* a-SiO2 with a surface OH coverage of 4.1 per nm², reaction O-[C3H9Si]* + HfCl4 → O-HfCl3* + [C3H9Si]Cl at a full inhibitor layer of (dimethylamino)trimethylsilane (bound by SiMe3(NMe2) + H* → SiC3H9* + C2H7N; 2.8 per nm²), 1.45 nm² periodic slab model: r2SCAN+rVV10 (remark: one patch of a glass that a learned potential made; the slab has a lower form) q_Bader of the reacting O atom at the transition state -1.54 e, q_Bader of the reacting Si atom at the transition state 2.82 e, q_Bader of the reacting Hf atom at the transition state 2.55 e, q_Bader of the reacting Cl atom at the transition state -0.66 e